Calculated properties

We ran transition-state theory on optB88-vdW//r2SCAN+rVV10 (no better than guessing on published processes) on the initial uptake of MoOCl4 after the inhibitor bis(dimethylamino)dimethylsilane (100 Pa; a layer with a one-molecule gap in each cell wherever it stays) on bare W(110) versus amorphous SiO2 with 4.1 OH per nm² (precursor at 10 Pa) (remark: r2SCAN+rVV10 missed its lab check on sticking probabilities; first steps on ideal surfaces, not a film's selectivity; one patch of a glass that a learned potential made; the slab has a lower form; this approach missed its lab check on selectivity; uptake on W(110) may be too high) and found that its orders of magnitude by which uptake on W(110) is faster than on SiO2 at 250 °C is 4.8.